| formula | case | functional | remark | result |
|---|---|---|---|---|
| gaseous AlMe2(iBu) | name: isobutyldimethylaluminium | binary-encounter-Bethe (BEB) theory on Hartree-Fock orbitals with an ωB97M-V threshold | not checked against measurements | peak total electron-impact ionization cross section 19.9 Å²; electron energy at the peak of the ionization cross section 71 eV |
| gaseous Se(NCO)2 | name: bis(isocyanato)selenium | binary-encounter-Bethe (BEB) theory on Hartree-Fock orbitals with an ωB97M-V threshold | not checked against measurements | peak total electron-impact ionization cross section 11.2 Å²; electron energy at the peak of the ionization cross section 86 eV |
| gaseous MnS | name: manganese monosulfide | binary-encounter-Bethe (BEB) theory on Hartree-Fock orbitals with an ωB97M-V threshold | not checked against measurements; its ionization threshold is unsure; Hartree-Fock's electronic state may differ from DFT's | peak total electron-impact ionization cross section 8.36 Å²; electron energy at the peak of the ionization cross section 54 eV |
| gaseous Al(NEtMe)2 | name: bis(ethylmethylamido)aluminium | binary-encounter-Bethe (BEB) theory on Hartree-Fock orbitals with an ωB97M-V threshold | not checked against measurements | peak total electron-impact ionization cross section 23.7 Å²; electron energy at the peak of the ionization cross section 73 eV |
| gaseous ZrF2(NMe2) | name: (dimethylamido)difluorozirconium | binary-encounter-Bethe (BEB) theory on Hartree-Fock orbitals with an ωB97M-V threshold | not checked against measurements; Hartree-Fock's electronic state may differ from DFT's | peak total electron-impact ionization cross section 13.2 Å²; electron energy at the peak of the ionization cross section 86 eV |
| gaseous GaEtCl2 | name: dichloro(ethyl)gallium | binary-encounter-Bethe (BEB) theory on Hartree-Fock orbitals with an ωB97M-V threshold | not checked against measurements | peak total electron-impact ionization cross section 14.1 Å²; electron energy at the peak of the ionization cross section 74 eV |
| gaseous Hf(MeCp)Me | name: methyl(methylcyclopentadienyl)hafnium | binary-encounter-Bethe (BEB) theory on Hartree-Fock orbitals with an ωB97M-V threshold | not checked against measurements; Hartree-Fock's electronic state may differ from DFT's; spin-contaminated | peak total electron-impact ionization cross section 22.3 Å²; electron energy at the peak of the ionization cross section 67 eV |
| gaseous GaCl3(NHMe2) | name: trichloro(dimethylamine)gallium | binary-encounter-Bethe (BEB) theory on Hartree-Fock orbitals with an ωB97M-V threshold | not checked against measurements | peak total electron-impact ionization cross section 19.0 Å²; electron energy at the peak of the ionization cross section 76 eV |
| gaseous nPrNH2 | name: propylamine | binary-encounter-Bethe (BEB) theory on Hartree-Fock orbitals with an ωB97M-V threshold | - | peak total electron-impact ionization cross section 10.7 Å² |
| gaseous ZnEt(OiPr) | name: ethyl(isopropoxo)zinc | binary-encounter-Bethe (BEB) theory on Hartree-Fock orbitals with an ωB97M-V threshold | not checked against measurements | peak total electron-impact ionization cross section 17.5 Å²; electron energy at the peak of the ionization cross section 81 eV |
| gaseous AlF2I | name: difluoroiodoaluminium | binary-encounter-Bethe (BEB) theory on Hartree-Fock orbitals with an ωB97M-V threshold | not checked against measurements | peak total electron-impact ionization cross section 8.58 Å²; electron energy at the peak of the ionization cross section 74 eV |
| gaseous InMe2(iBu) | name: isobutyldimethylindium | binary-encounter-Bethe (BEB) theory on Hartree-Fock orbitals with an ωB97M-V threshold | not checked against measurements | peak total electron-impact ionization cross section 21.0 Å²; electron energy at the peak of the ionization cross section 74 eV |
| gaseous HfH2Cl2 | name: dichlorodihydridohafnium | binary-encounter-Bethe (BEB) theory on Hartree-Fock orbitals with an ωB97M-V threshold | not checked against measurements; Hartree-Fock's electronic state may differ from DFT's | peak total electron-impact ionization cross section 10.8 Å²; electron energy at the peak of the ionization cross section 69 eV |
| gaseous AlI3 | name: aluminium triiodide | binary-encounter-Bethe (BEB) theory on Hartree-Fock orbitals with an ωB97M-V threshold | not checked against measurements | peak total electron-impact ionization cross section 17.9 Å²; electron energy at the peak of the ionization cross section 54 eV |
| gaseous Rh(NMe2)3 | name: tris(dimethylamido)rhodium | binary-encounter-Bethe (BEB) theory on Hartree-Fock orbitals with an ωB97M-V threshold | not checked against measurements; Hartree-Fock's electronic state may differ from DFT's | peak total electron-impact ionization cross section 29.0 Å²; electron energy at the peak of the ionization cross section 77 eV |
| gaseous FeH2(CO)2 | name: dicarbonyldihydridoiron | binary-encounter-Bethe (BEB) theory on Hartree-Fock orbitals with an ωB97M-V threshold | not checked against measurements; Hartree-Fock's electronic state may differ from DFT's | peak total electron-impact ionization cross section 9.02 Å²; electron energy at the peak of the ionization cross section 92 eV |
| gaseous SnEt3 | name: triethyltin | binary-encounter-Bethe (BEB) theory on Hartree-Fock orbitals with an ωB97M-V threshold | not checked against measurements | peak total electron-impact ionization cross section 21.2 Å²; electron energy at the peak of the ionization cross section 68 eV |
| gaseous VMe3 | name: trimethylvanadium | binary-encounter-Bethe (BEB) theory on Hartree-Fock orbitals with an ωB97M-V threshold | not checked against measurements; Hartree-Fock's electronic state may differ from DFT's | peak total electron-impact ionization cross section 13.4 Å²; electron energy at the peak of the ionization cross section 72 eV |
| gaseous MnI(CO)3 | name: tricarbonyliodomanganese | binary-encounter-Bethe (BEB) theory on Hartree-Fock orbitals with an ωB97M-V threshold | not checked against measurements; its ionization threshold is unsure; Hartree-Fock's electronic state may differ from DFT's; a ground state's spin is unsure | peak total electron-impact ionization cross section 15.3 Å²; electron energy at the peak of the ionization cross section 82 eV |
| gaseous GeCl(OMe) | name: chloro(methoxo)germanium | binary-encounter-Bethe (BEB) theory on Hartree-Fock orbitals with an ωB97M-V threshold | not checked against measurements | peak total electron-impact ionization cross section 10.5 Å²; electron energy at the peak of the ionization cross section 73 eV |
| gaseous BrO2 | name: bromine dioxide | binary-encounter-Bethe (BEB) theory on Hartree-Fock orbitals with an ωB97M-V threshold | not checked against measurements; its ionization threshold is unsure | peak total electron-impact ionization cross section 5.72 Å²; electron energy at the peak of the ionization cross section 92 eV |
| gaseous Mo(NMe2)4 | name: tetrakis(dimethylamido)molybdenum | binary-encounter-Bethe (BEB) theory on Hartree-Fock orbitals with an ωB97M-V threshold | not checked against measurements; its ionization threshold is unsure; Hartree-Fock's electronic state may differ from DFT's | peak total electron-impact ionization cross section 37.5 Å²; electron energy at the peak of the ionization cross section 75 eV |
| gaseous PO2F | name: fluorodioxophosphorus | binary-encounter-Bethe (BEB) theory on Hartree-Fock orbitals with an ωB97M-V threshold | not checked against measurements | peak total electron-impact ionization cross section 5.71 Å²; electron energy at the peak of the ionization cross section 104 eV |
| gaseous CuCl(CO) | name: carbonylchlorocopper | binary-encounter-Bethe (BEB) theory on Hartree-Fock orbitals with an ωB97M-V threshold | not checked against measurements; Hartree-Fock's electronic state may differ from DFT's | peak total electron-impact ionization cross section 8.62 Å²; electron energy at the peak of the ionization cross section 89 eV |